Crystal, Symmetry, Functional, Result
monoclinic Ga1 H8 N4 Na1, P2_1/c, r²SCAN+SOC, hole-band spin splitting 0.00 meV; spin-splitting parameter α of the valence band 0.00 eV Å; magnitude of the conduction-band spin splitting 0.00 meV; conduction band spin splitting parameter αc 0.00 eV Å
Sr4BiAsI2, P2/m, r²SCAN+SOC, hole-band spin splitting 0.00 meV; spin-splitting parameter α of the valence band 0.00 eV Å; magnitude of the conduction-band spin splitting 0.00 meV; conduction band spin splitting parameter αc 0.00 eV Å
orthorhombic Cl1 La1 O3 Se1, Pnma, r²SCAN+SOC, hole-band spin splitting 0.00 meV; spin-splitting parameter α of the valence band 0.00 eV Å; magnitude of the conduction-band spin splitting 0.00 meV; conduction band spin splitting parameter αc 0.00 eV Å
monoclinic La1 S4 Si1 Tl1, P2_1, r²SCAN+SOC, hole-band spin splitting 18 meV; spin-splitting parameter α of the valence band 0.14 eV Å; magnitude of the conduction-band spin splitting 0.00 meV; conduction band spin splitting parameter αc 0.07 eV Å
monoclinic C16H22N8O, C2, r²SCAN+SOC, hole-band spin splitting 0.00 meV; magnitude of the conduction-band spin splitting 0.00 meV
orthorhombic Be1 Br1 H1, Cmc2_1, r²SCAN+SOC, hole-band spin splitting 11 meV; magnitude of the conduction-band spin splitting 0.00 meV
Ba3SnO5, I4/mcm, r²SCAN+SOC, hole-band spin splitting 0.00 meV; spin-splitting parameter α of the valence band 0.00 eV Å; magnitude of the conduction-band spin splitting 0.00 meV; conduction band spin splitting parameter αc 0.00 eV Å
monoclinic C16H20Cl2N4O4, C2, r²SCAN+SOC, hole-band spin splitting 0.00 meV; magnitude of the conduction-band spin splitting 0.00 meV
trigonal Ba1 Ga1 Ge1 H1, P3m1, r²SCAN+SOC, hole-band spin splitting 0.00 meV; magnitude of the conduction-band spin splitting 0.00 meV; conduction band spin splitting parameter αc 0.18 eV Å
CeSe2I2, C2/m, r²SCAN+SOC, hole-band spin splitting 0.00 meV; spin-splitting parameter α of the valence band 0.00 eV Å; magnitude of the conduction-band spin splitting 0.00 meV; conduction band spin splitting parameter αc 0.00 eV Å
monoclinic Ac1 Bi1 Cs2 Se4, P2/m, r²SCAN+SOC, hole-band spin splitting 0.00 meV; spin-splitting parameter α of the valence band 0.00 eV Å; magnitude of the conduction-band spin splitting 0.00 meV; conduction band spin splitting parameter αc 0.00 eV Å
monoclinic C14H18Cl2N2PdS2, P2_1/c, r²SCAN+SOC, hole-band spin splitting 0.00 meV; spin-splitting parameter α of the valence band 0.00 eV Å; magnitude of the conduction-band spin splitting 0.00 meV; conduction band spin splitting parameter αc 0.00 eV Å
KBa2AcF8, I-4m2, r²SCAN+SOC, hole-band spin splitting 8 meV; spin-splitting parameter α of the valence band 0.06 eV Å; magnitude of the conduction-band spin splitting 0.00 meV
orthorhombic H2 Li1 N1 O3 S1, Pca2_1, r²SCAN+SOC, hole-band spin splitting 0.00 meV; magnitude of the conduction-band spin splitting 0.00 meV
monoclinic Bi4 Pb1 S7, Cm, r²SCAN+SOC, hole-band spin splitting 14 meV; spin-splitting parameter α of the valence band 0.32 eV Å; magnitude of the conduction-band spin splitting 160 meV; conduction band spin splitting parameter αc 0.82 eV Å
In2Se5, C2/c, r²SCAN+SOC, hole-band spin splitting 0.00 meV; spin-splitting parameter α of the valence band 0.00 eV Å; magnitude of the conduction-band spin splitting 0.00 meV; conduction band spin splitting parameter αc 0.00 eV Å
monoclinic Ba3 P4 Sn2, P2_1/c, r²SCAN+SOC, hole-band spin splitting 0.00 meV; spin-splitting parameter α of the valence band 0.00 eV Å; magnitude of the conduction-band spin splitting 0.00 meV; conduction band spin splitting parameter αc 0.00 eV Å
triclinic (C6H8N2)(C6I2F4), P-1, r²SCAN+SOC, hole-band spin splitting 0.00 meV; spin-splitting parameter α of the valence band 0.00 eV Å; magnitude of the conduction-band spin splitting 0.00 meV; conduction band spin splitting parameter αc 0.00 eV Å
monoclinic Ag2 Cs3 P2 Rb1, Pm, r²SCAN+SOC, hole-band spin splitting 0.00 meV; magnitude of the conduction-band spin splitting 0.00 meV
Ge2ON2, Cc, r²SCAN+SOC, hole-band spin splitting 0.00 meV; magnitude of the conduction-band spin splitting 0.00 meV
triclinic C30H18N4O6, P1, r²SCAN+SOC, hole-band spin splitting 0.00 meV; magnitude of the conduction-band spin splitting 0.00 meV
cubic In5 Li1 O8, F-43m, r²SCAN+SOC, hole-band spin splitting 0.00 meV; magnitude of the conduction-band spin splitting 0.00 meV
orthorhombic O4 Pd1 Y2, Pbca, r²SCAN+SOC, hole-band spin splitting 0.00 meV; spin-splitting parameter α of the valence band 0.00 eV Å; magnitude of the conduction-band spin splitting 0.00 meV; conduction band spin splitting parameter αc 0.00 eV Å
triclinic C1 Li1 Na1 O3, P1, r²SCAN+SOC, hole-band spin splitting 0.00 meV; magnitude of the conduction-band spin splitting 0.00 meV